[r2SCAN meta-GGA] europium iridium iodide Eu₂Ir₂I (space group P6̄m2): A({0001})/A_total from the Wulff construction = 47 %
[r2SCAN meta-GGA] potassium magnesium chloride K₂MgCl₄ (space group I4/mmm): V/N = 27.2 Å3/atom
[DFT (PBE)] barium calcium aluminum germanide Ba₂CaAl₂Ge₂ (space group Immm): V/N = 29.9 Å3/atom
[r2SCAN meta-GGA] NaVN2 (space group R-3m): net spin moment = 0.00 μB/atom
[rev-vdW-DF2] Zr₂CBr₂ (space group R3̄m): E_form = -1.34 eV atom⁻¹
[DFT (PBEsol)] platinum tin antimonide PtSnSb (space group P2₁3): E_form = -0.41 eV atom⁻¹
[DFT (PBE)] Sc₃Ir intermetallic (space group Pm3̄m), (211) facet (remark: perhaps lowered by a distortion): specific surface energy = 0.74 J/m^2
[an optimally tuned hybrid (PBE-based, with a spin-orbit correction)] half-Heusler ZrRhSb: theoretical difference between the minimum direct gap and the fundamental gap with the optimally tuned hybrid functional = 0.91 eV